First-principles data

c-diindium trioxide, Mg(In)–N(O) center, charge +1, spin 1/2, on the In site with 6 O at a mean 2.19 Å, about C1 symmetry, nucleus: In with 5 O at 2.16 to 2.20 Å and 1 N at 2.27 Å, 2.27 Å from the atom with the most spin by PBEsol on HSE06 geometries (remark: the isotropic part lacks core polarization) => indium-115 isotropic HFC constant -112 MHz, b(¹¹⁵In) (A∥ = a + 2b) 3.84 MHz
zinc blende indium monophosphide, P(In)–P(In) center, charge +1, spin 1/2, about C1 symmetry, nucleus: In with 4 P at 2.54 to 2.61 Å, 6.35 Å from the atom with the most spin by r2SCAN on HSE06 geometries (remark: this charge is never the stable one; the isotropic part lacks core polarization; in a test radical the isotropic part was over 25% off the all-electron value) => indium-115 isotropic HFC constant 113 MHz, b(¹¹⁵In) (A∥ = a + 2b) 5.58 MHz
rutile tin(IV) oxide [P4₂/mnm], In(Sn)–In(Sn) center, charge 0, spin 1, about Cs symmetry, nucleus: In with 6 O at 2.07 to 2.30 Å, part of the defect, 2.25 Å from the atom with the most spin by DD-PBE0 on HSE06 geometries (remark: the isotropic part lacks core polarization) => indium-115 isotropic HFC constant -50.6 MHz, b(¹¹⁵In) (A∥ = a + 2b) -1.13 MHz